When Rh(111) under a methylated silica monolayer that faces it with 2 metal-bound oxygens and 2 hydroxyl groups per Si8O12 cell (a model of a low-k dielectric) is calculated with rev-vdW-DF2 (remark: not checked against measurements; an idealized interface), the energy gained as the hydroxylated monolayer bonds to the metal and releases H2 (positive if favorable) is 0.225 J/m².